Simulation summary

Calculations on the point defect Ni_Co (site 6 of 7) in Ir3Co7 (P3m1) (Ni doping level: 4.76%) with optB88-vdW yield an electronic density of states near the Fermi level (within about 0.4 eV) of 1.159 states/eV per atom, an electron spin polarization in an energy window around EF of -19.74 % and a highest spin moment of any atom of 1.612 Bohr magnetons.
With r²SCAN, we obtain for Be5Hf (P6/mmm) an electronic density of states near the Fermi level (within about 0.4 eV) of 0.210 states/eV per atom.
Calculations on a nanosheet of TaSeS with PBEsol (remark: doubtful) yield an electronic density of states near the Fermi level (within about 0.4 eV) of 0.618 states/eV per atom.
Calculations on C15 TaV2 (Fd-3m) with r²SCAN yield an electronic density of states near the Fermi level (within about 0.4 eV) of 1.383 states/eV per atom.
With LDA, we obtain for Co3PtSi4 (R3) an electronic density of states near the Fermi level (within about 0.4 eV) of 0.362 states/eV per atom.
With PBE, we obtain for WC-type NbN an electronic density of states near the Fermi level (within about 0.4 eV) of 0.126 states/eV per atom.
Calculations on the neutral point defect Ta_Ag in AgTaS3 (Cmcm) (30 atoms per supercell) with r²SCAN yield an electronic density of states near the Fermi level (within about 0.4 eV) of 0.241 states/eV per atom.
Calculations on ZnNiCr4Se8 (F-43m) with RPBE (remark: doubtful) yield an electronic density of states near the Fermi level (within about 0.4 eV) of 0.394 states/eV per atom, an electron spin polarization in an energy window around EF of 77.13 % and a highest spin moment of any atom of 2.787 Bohr magnetons.
Calculations on the (0 1 0) MnP-type PdSn surface (slab thickness = 5.9 Å) with PBEsol yield an electronic density of states near the Fermi level (within about 0.4 eV) of 0.489 states/eV per atom.
Calculations on ordered Sn0.375Si0.5Ge0.125 (Cm) with PBE yield an electronic density of states near the Fermi level (within about 0.4 eV) of 0.191 states/eV per atom and an enthalpy of mixing ΔH_mix from the Cm end members Sn3Ge5 and Sn3Si5 of 3.129 meV per atom.
With r²SCAN, we obtain for the point defect Ga_Fe (site 6 of 6) in Fe6CoPdNi2 (P4mm) (Ga doping level: 8.33%) an electronic density of states near the Fermi level (within about 0.4 eV) of 0.639 states/eV per atom, an electron spin polarization in an energy window around EF of -57.13 %, a net magnetic moment of the simulation cell (spin only) of 38.91 Bohr magnetons and a highest spin moment of any atom of 3.128 Bohr magnetons.
With SCAN, we obtain for Pt3TeSSe4 (Cm) (remark: doubtful) an electronic density of states near the Fermi level (within about 0.4 eV) of 0.203 states/eV per atom.
Calculations on KCoNiIn9 (P-6m2) with r2SCAN+rVV10 yield an electronic density of states near the Fermi level (within about 0.4 eV) of 0.277 states/eV per atom and an enthalpy of mixing ΔH_mix from the P6/mmm end members KCo2In9 and KNi2In9 of -3.078 meV per atom.
With LAK, we obtain for LuPtSn (P-62m) an electronic density of states near the Fermi level (within about 0.4 eV) of 0.294 states/eV per atom.
With PBE+D3(BJ), we obtain for the point defect As_S (site 2 of 3) in ordered ZrS1.5Se0.5 (P3m1) (on 1 of 12 sublattice sites) (remark: doubtful) an electronic density of states near the Fermi level (within about 0.4 eV) of 0.331 states/eV per atom.
With r²SCAN, we obtain for ordered Hf0.5Zr0.5TaSe4 (P2/m) an electronic density of states near the Fermi level (within about 0.4 eV) of 0.383 states/eV per atom.